First-principles data

Task: estimate the r2SCAN ΔSCF on r2SCAN+rVV10 geometries result for a surface In atom (bonded to 5 O, and to Br of the adsorbate; 0.9 Å below the adsorbate-free surface's top heavy atom; one of 2 alike) beside reacted HBr (split into Br (on In) and H (on O)) on In2O3(111) (bixbyite, clean surface) (coverage 0.56 per nm²) (remark: its lab check passed, but had no case like this; its calibration, in a metal, may not carry over; other products may be lower).
Answer: core-level In 3d5/2 binding energy (from the vacuum level of the adsorbate-free surface, calibrated to one measured line) 449.61 eV